Within DFT-r2SCAN, Sb at the Σ3 (111)[1-10] symmetric tilt grain boundary in bcc Mo (one solute atom per 0.69 nm²) (remark: this method missed its lab check) is found to have a ΔE_seg for the most stable segregation site, bulk Mo substitutional reference (negative = attractive) of -1.19 eV.